Formula	Space group	Case	Theory	Remark	Result
beta-silicon nitride	P63/m	antimony incorporated on the nitrogen sublattice, charge +1, spin 1/2, on the N site with 3 Si at a mean 1.74 Å, about Cs symmetry, nucleus: N with 3 Si at 1.72 to 1.76 Å, 2.87 Å from the atom with the most spin, mean of 2 alike	hybrid DFT (HSE06)	this charge is never the stable one	¹⁴N isotropic hyperfine coupling constant 12.2 MHz; ¹⁴N anisotropic hyperfine constant b (A∥ = a + 2b) 2.69 MHz; quadrupolar coupling constant CQ for nitrogen-14 -2.46 MHz; asymmetry parameter η 0.40; atomic spin population (Voronoi partitioning) 0.052 electrons; Ns↑ − Ns↓ in the atom's PAW sphere 0.004 electrons
wurtzite aluminum nitride	P63mc	aluminum self-interstitial, charge +2, spin 1/2, about C3v symmetry, nucleus: N with 5 Al at 1.83 to 2.21 Å, 1.83 Å from the atom with the most spin, mean of 3 alike	PBEsol on HSE06 geometries	this charge is never the stable one	¹⁴N isotropic hyperfine coupling constant 17.9 MHz; ¹⁴N anisotropic hyperfine constant b (A∥ = a + 2b) 1.45 MHz; quadrupolar coupling constant CQ for nitrogen-14 -0.10 MHz; atomic spin population (Voronoi partitioning) 0.034 electrons
BN	F-43m	vacancy of B, charge -2, spin 1/2, about C3v symmetry, nucleus: N with 3 B at 1.47 to 1.48 Å, 2.77 Å from the atom with the most spin, mean of 3 alike	hybrid DFT (HSE06)	-	¹⁴N isotropic hyperfine coupling constant 5.74 MHz; ¹⁴N anisotropic hyperfine constant b (A∥ = a + 2b) 2.87 MHz; quadrupolar coupling constant CQ for nitrogen-14 -3.03 MHz; asymmetry parameter η 0.03; atomic spin population (Voronoi partitioning) 0.049 electrons; Ns↑ − Ns↓ in the atom's PAW sphere 0.003 electrons
wurtzite gallium(III) nitride	-	titanium incorporated on the gallium sublattice, charge 0, spin 1/2, about Cs symmetry, nucleus: N with 3 Ga at 1.93 to 1.96 Å and 1 Ti at 1.99 Å, 1.99 Å from the atom with the most spin	DD-PBE0 on HSE06 geometries	-	¹⁴N isotropic hyperfine coupling constant -3.56 MHz; ¹⁴N anisotropic hyperfine constant b (A∥ = a + 2b) 0.30 MHz; quadrupolar coupling constant CQ for nitrogen-14 -1.76 MHz; atomic spin population (Voronoi partitioning) 0.006 electrons
sinoite (disilicon dinitride oxide)	-	silicon vacancy, charge -3, spin 1/2, about C1 symmetry, nucleus: N with 2 Si at 1.63 Å, 3.0 Å from the atom with the most spin	DD-PBE0 on HSE06 geometries	-	¹⁴N isotropic hyperfine coupling constant 10.4 MHz; ¹⁴N anisotropic hyperfine constant b (A∥ = a + 2b) 1.54 MHz; quadrupolar coupling constant CQ for nitrogen-14 -1.02 MHz; atomic spin population (Voronoi partitioning) 0.030 electrons
rutile germanium oxide	P42/mnm	nitrogen incorporated on the oxygen sublattice, charge +2, spin 1/2, about C1 symmetry, nucleus: N with 1 O at 1.41 Å and 2 Ge at 1.86 to 2.04 Å, part of the defect and with the most spin	r2SCAN on HSE06 geometries	this charge is never the stable one; in a test radical the isotropic part was over 25% off the all-electron value	¹⁴N isotropic hyperfine coupling constant 69.2 MHz; ¹⁴N anisotropic hyperfine constant b (A∥ = a + 2b) 42.4 MHz
quartz (silicon dioxide)	P3221	nitrogen incorporated on the oxygen sublattice, charge 0, spin 1/2, about C1 symmetry, nucleus: N with 2 Si at 1.70 to 1.71 Å, part of the defect and with the most spin	hybrid DFT (HSE06)	-	¹⁴N isotropic hyperfine coupling constant 23.2 MHz; ¹⁴N anisotropic hyperfine constant b (A∥ = a + 2b) 39.9 MHz; quadrupolar coupling constant CQ for nitrogen-14 5.88 MHz; asymmetry parameter η 0.57; atomic spin population (Voronoi partitioning) 0.880 electrons; Ns↑ − Ns↓ in the atom's PAW sphere 0.019 electrons
4H-SiC	P63mc	interstitial N, 4H polytype, charge +2, spin 1/2, about Cs symmetry, nucleus: N with 1 C at 1.27 Å and 2 Si at 1.84 Å, part of the defect and with the most spin	DD-PBE0 on HSE06 geometries	-	¹⁴N isotropic hyperfine coupling constant 16.9 MHz; ¹⁴N anisotropic hyperfine constant b (A∥ = a + 2b) 25.4 MHz; quadrupolar coupling constant CQ for nitrogen-14 1.82 MHz; atomic spin population (Voronoi partitioning) 0.444 electrons
alpha-aluminium oxide	R-3c	nitrogen incorporated on the oxygen sublattice, charge 0, spin 1/2, about C2 symmetry, nucleus: N with 4 Al at 1.89 to 2.02 Å, part of the defect and with the most spin	r2SCAN on HSE06 geometries	in a test radical the isotropic part was over 25% off the all-electron value	¹⁴N isotropic hyperfine coupling constant 43.1 MHz; ¹⁴N anisotropic hyperfine constant b (A∥ = a + 2b) 38.3 MHz
cubic gallium(III) arsenide	-	complex formed by the gallium vacancy and nitrogen incorporated on the arsenic sublattice, charge -2, spin 1/2, about C1 symmetry, nucleus: N with 3 Ga at 1.92 Å, part of the defect, 4.27 Å from the atom with the most spin	DD-PBE0 on HSE06 geometries	-	¹⁴N isotropic hyperfine coupling constant 0.03 MHz; ¹⁴N anisotropic hyperfine constant b (A∥ = a + 2b) 0.17 MHz; quadrupolar coupling constant CQ for nitrogen-14 -3.50 MHz; atomic spin population (Voronoi partitioning) 0.003 electrons
wurtzite ZnO	P63mc	N on O's site next to N on O's site, charge +1, spin 1/2, about C1 symmetry, nucleus: N with 1 N at 1.18 Å and 2 Zn at 2.10 to 2.11 Å, part of the defect, 1.18 Å from the atom with the most spin	PBEsol on HSE06 geometries	this charge is never the stable one	¹⁴N isotropic hyperfine coupling constant 1.94 MHz; ¹⁴N anisotropic hyperfine constant b (A∥ = a + 2b) 16.0 MHz; quadrupolar coupling constant CQ for nitrogen-14 3.99 MHz; atomic spin population (Voronoi partitioning) 0.287 electrons
IGZO (InGaZnO4)	P2/m	complex formed by a zinc antisite on the gallium site and nitrogen incorporated on the oxygen sublattice, Ga and Zn ordered in rows, charge +1, spin 1/2, on the O site with 2 Ga and 2 Zn at a mean 1.99 Å, about Cs symmetry, nucleus: N with 1 O at 1.35 Å, 1 Ga at 1.88 Å and 2 Zn at 2.18 to 2.20 Å, part of the defect and with the most spin	r2SCAN on HSE06 geometries	this charge is never the stable one; in a test radical the isotropic part was over 25% off the all-electron value	¹⁴N isotropic hyperfine coupling constant 37.9 MHz; ¹⁴N anisotropic hyperfine constant b (A∥ = a + 2b) 28.6 MHz